Simulation summary

compound & case & theory & remark & result \\
\hline
wet-etch reaction in which aqueous F⁻ breaks the Si-Si bond of silicon modeled as a Si(OH)F$_2$-SiH$_3$ cluster & plus 3 explicit H2O, etchant conc. 1 M, proceeding associatively & LC-ωPBE-D3(BJ)/SMD//B3LYP-D4 & this method missed its lab check; in ωB97M-V/SMD it lies below a neighboring minimum, so is no barrier from that side & Gibbs energy of the first transition state relative to the separated reactants (Si-F forms, 25 °C) 19.8 kJ/mol \\
Si substituting for Ni at the (111) twin boundary in MnP-type NiSi & substituting on the most compressed Ni site, one antisite atom per 1.14 nm² & DFT-r2SCAN & not checked against measurements & segregation energy from a substitutional site in bulk NiSi (negative if bound) -0.27 eV \\
interstitial H at the metastable form of the Σ5 (310)[001] symmetric tilt grain boundary in θ-CuAl2 & solute coverage of one atom per 0.91 nm² & DFT-PBEsol & not checked against measurements; a lower structure may exist & Rice-Wang change in the work of separation per solute atom (negative if embrittling) (solute at its most stable site on either fracture surface) -0.53 eV \\
CH$_3$CNHCH* on Ru(10$\bar{1}$5) & - & r2SCAN+rVV10//rev-vdW-DF2 & the same calculation in rev-vdW-DF2 missed its lab check; some starts fell apart, so it may be short-lived & formation energy (against CH4(g), NH3(g) and H2(g)) 2.40 eV \\
reaction HF + SiF(OH)(SiH$_3$)$_2$ → SiF$_2$(OH)(SiH$_3$) + SiH$_4$ in aqueous solution & un-ionized molecules at 1 M in pure water, without explicit solvation & r2SCAN-D4/SMD//B3LYP-D4 & checked against only a few measurements; the continuum hydrates HF too weakly & Gibbs energy of reaction at 25 °C -157.2 kJ/mol \\
the gas-phase dissociative electron attachment e⁻ + NHiPr → NiPr⁻ + H & parent molecule: isopropylaminyl radical & CCSD(T)//ωB97X-D3(BJ) & not checked against measurements & thermochemical threshold energy at 0 K 3.32 eV \\
amorphous TiO$_2$ with 4.1 OH/nm² & bis(ethylcyclopentadienyl)ruthenium adsorbed on a full inhibitor layer of (dimethylamino)trimethylsilane (bound by SiMe3(NMe2) + H* → SiC3H9* + C2H7N; 3.4 per nm²), 1.46 nm² surface unit cell & transition-state theory on rev-vdW-DF2//r2SCAN+rVV10 & not checked against measurements; one patch of a glass that a learned potential made; with estimated vibrations & Arrhenius activation energy of molecular desorption (250 °C) 0.54 eV; log10 of the rate constant of molecular desorption in s⁻¹ (150 °C) 11.7; log10 of the rate constant of molecular desorption in s⁻¹ (250 °C) 13.0 \\
amorphous Si4O5N2 & one He atom, at one cell's bottleneck, in a ring of 8 Si, 3 N and 5 O atoms, centred 1.98 Å from the nearest atom of the undisturbed glass, closest contact He to O 2.21 Å & PBE0-D3(BJ) on r2SCAN+rVV10 geometries & not checked against measurements; a learned potential made the glass & barrier to permeation (highest point of the easiest path through the glass, relative to the free gas) 0.46 eV; barrier to diffusion (highest point of the easiest path through the glass, relative to the lowest site) 0.49 eV \\
dissociative electron ionisation of an isolated CoF$_2$Cl molecule into CoF$_2$⁺, atomic chlorine and 2 outgoing electrons & - & PBE0-D3(BJ)//ωB97X-D3(BJ) & not checked against measurements & thermochemical threshold energy at 0 K 13.09 eV \\
otherwise clean Si(001)-2×1 & reaction SiH3* → SiH2* + H* (decomposition of an adsorbed fragment; the group's H moves to a surface Si atom that is bonded to its site, and its Si atom bonds to a surface Si atom that is bonded to its site) at neighbouring atoms of two dimers in one row (Si-SiH3 and Si-H), 2.36 nm² cell & HSE06-D3(BJ)//r2SCAN+rVV10 & not checked against measurements & reaction energy (to the product, at the best site found) -0.87 eV \\
bare C54-TiSi2(001) & H2O adsorbed on a full inhibitor layer of (dimethylamino)trimethylsilane (bound by SiMe3(NMe2) → SiC3H9* + C2H6N*; 1.3 per nm²), 1.57 nm² cell, gas at 10 Pa & transition-state theory on optB88-vdW//r2SCAN+rVV10 & r2SCAN+rVV10 missed its lab check on layers' densities and losses; the slab has a lower form & log10 of the equilibrium fractional coverage by the intact molecule, ignoring reactions (250 °C) -5.8 \\
NH* + O* -> OH* + N* step on the Rh(111) slab & - & rev-vdW-DF2 & not checked against measurements & reaction energy (each species adsorbed separately) 0.37 eV \\